Simulation summary

compound; symmetry; case; theory; remark; result
reaction Ru(tmm)(CO)3* → Ru(CO)3* + tmm* on Ru(0001) precovered with 3.8 NH per nm²; -; 1.59 nm² cell, tmm: trimethylenemethane; r2SCAN+rVV10//rev-vdW-DF2; "the same calculation in rev-vdW-DF2 missed its lab check on clean surfaces' barriers; the barrier may be too high, as the path starts above the reactants' lowest state; DFT didn't follow the whole path"; transition-state energy relative to the gas-phase reactant -2.46 eV
H atom transfer from adsorbed CH₃NH₂ to the Al-terminated Al₃Ta(110) surface, leaving CH₂NH₂*; -; -; RPBE//rev-vdW-DF2; not checked against measurements; surface reaction energy ΔE, each adsorbate in its own cell 0.52 eV
alpha-quartz silica; -; gallium substituting for silicon (Ga_Si); HSE06 hybrid DFT; "a lower state may be missing; the host's gap may be too narrow; not checked against measurements"; "transition level ε(+/0) measured from the VBM 0.18 eV; transition level ε(+/0) measured down from the CBM 7.63 eV; transition level ε(0/−) measured from the VBM 1.40 eV; transition level ε(0/−) measured down from the CBM 6.41 eV"
Pt₅TlP; P4/mmm; r²SCAN geometry; GGA-PBEsol; -; "G/A (ballistic) across (001) 0.310 ×10¹⁵ S/m²; G/A (ballistic) across (100) 0.238 ×10¹⁵ S/m²; G/A (ballistic) across (110) 0.258 ×10¹⁵ S/m²; G/A (ballistic) across (101) 0.287 ×10¹⁵ S/m²; G/A (ballistic) across (111) 0.283 ×10¹⁵ S/m²"
monoclinic zirconia; P2₁/c; carbon at an interstitial site (Cᵢ), charge +3, spin 1/2, about C1 symmetry, nucleus: Zr with 7 O at 2.03 to 2.25 Å and 1 C at 2.65 Å, 2.65 Å from the atom with the most spin; DD-PBE0 on HSE06 geometries; this charge is never the stable one; Voronoi spin population of the atom 0.008 electrons
reactant complex (RC) for gas-phase formation of MoH(OB(OSiH₃)₂)(CO)₅ from Mo(CO)₅ and B(OH)(OSiH₃)₂; -; "singlet; second reactant: a molecular model of boron's hydroxyl; surface modeled: silica"; ωB97X-D3(BJ); -; "relative entropy at 298 K and 1 bar (vs. separated reactants) -177.7 J/(mol K); total Hirshfeld charge of the reactant 1 fragment -0.09 e"
bare Si0.5Ge0.5(100), with buckled dimers (p(2×2)) versus amorphous SiO2 with 4.1 OH per nm²; -; initial uptake of Ge2H6 with no inhibitor, precursor at 10 Pa; transition-state theory on rev-vdW-DF2//r2SCAN+rVV10 (no better than guessing on published processes); "this method missed its lab check on sticking probabilities; first steps on ideal surfaces, not a film's selectivity; one patch of a glass that a learned potential made; the limits are for a further step that takes 1 s or no time; the slab has a lower form; this approach missed its lab check on selectivity; uptake on bare SiGe may be too low"; "common logarithm of the uptake rate on the bare SiGe surface normalized to that on SiO₂ (lower limit, 400 °C) 8.7; common logarithm of the uptake rate on the bare SiGe surface normalized to that on SiO₂ (lower limit, 500 °C) 6.2; common logarithm of the uptake rate on the bare SiGe surface normalized to that on SiO₂ (lower limit, 600 °C) 4.9; upper bound on log10 of the uptake rate ratio of bare SiGe to SiO₂ at 400 °C 10.5; upper bound on log10 of the uptake rate ratio of bare SiGe to SiO₂ at 500 °C 9.1; upper bound on log10 of the uptake rate ratio of bare SiGe to SiO₂ at 600 °C 8.0"
the aqueous cleavage of the Si-N bond of Si(NH2)(OH)2-NH2 (a cluster model of silicon nitride) by water (helped by H3PO4); -; 3 further explicit waters, etchant at 1 mol/L, associative path; ωB97M-V/C-PCM//B3LYP-D4; this method missed its lab check; "Gibbs free energy of the third intermediate (adduct) relative to the separated reactants at 25 °C -56.6 kJ/mol; Gibbs free energy of the fourth transition state (Si-N bond cleavage) relative to the separated reactants at 25 °C -36.0 kJ/mol; ΔG(separated reactants → product complex) at 25 °C -63.2 kJ/mol"
hexagonal boron nitride; -; carbon at an interstitial site (Cᵢ); r2SCAN+rVV10; "the spin is unsure; a lower state may be missing"; "unpaired-spin count for q = +2 0.0; unpaired-spin count for q = +1 1; unpaired-spin count for q = -1 1; unpaired-spin count for q = -2 0.0; m_loc(C), q = +1, PAW-sphere projection 0.47 Bohr magnetons; m_loc(C), q = -1, PAW-sphere projection 0.44 Bohr magnetons"
bare molybdenum(110); -; "reaction [C5H7O2]* + Mo(CO)6 → [C5H7O2]Mo(CO)5* + CO at a full inhibitor layer of acetylacetone (enol) (bound by Hacac → C5H7O2* + ½ H2; 3.3 per nm²), slab cell with a surface area of 1.54 nm²"; r2SCAN+rVV10; not checked against measurements; "adsorbed-product state energy with respect to the isolated reactants 1.16 eV; energy of the separated products relative to the separated reactants 1.19 eV"
8-cation-layer unsupported (011) slab of polar Pmn2_1 HfO₂; -; bare slab, face polarity assigned from the unrelaxed cut, indices in the 3.4 × 5.1 × 3.8 Å basis; LDA on r2SCAN+rVV10 geometries; not checked against measurements; bulk energy of the parent phase with respect to monoclinic P21/c bulk 101.0 meV per cation
wurtzite AlN; P63mc; interstitial Al, charge -1, atom: Al with 1 N at 1.80 Å and 5 Al at 2.18 to 2.59 Å, part of the defect; r2SCAN meta-GGA; -; "ground-state q_Bader(Al) -0.24 e; shift in the QTAIM atomic charge of Al from its value in the defect-free crystal -2.64 e"